{"compound": "Sc2GeO5", "space_group": "C2/c, no. 15", "method": "r²SCAN", "G_VRH [GPa]": 67.49, "VRH-averaged elastic modulus E [GPa]": 176.6, "ν_VRH": 0.309, "polycrystalline longitudinal sound velocity [km/s]": 7.839, "vt (polycrystal) [km/s]": 4.125, "Debye temperature (elastic) [K]": 588.7}
{"compound": "KAlSe2", "space_group": "C2/c, no. 15", "method": "PBEsol", "G_VRH [GPa]": 8.25, "VRH-averaged elastic modulus E [GPa]": 21.27, "ν_VRH": 0.289, "polycrystalline longitudinal sound velocity [km/s]": 2.947, "vt (polycrystal) [km/s]": 1.606, "Debye temperature (elastic) [K]": 173.5}